First-principles data

Calculations on tetragonal NiPd2 (I4/mmm) (+3% uniaxial strain parallel to [001]) with EAM (force field) (remark: without LO-TO splitting) yield a maximum zone-center phonon frequency (no LO-TO splitting) of 221 cm⁻¹.

Calculations on orthorhombic AlCaSi (Imma) with GGA-PBEsol yield a cell volume per atom of 19.0 Å3/atom.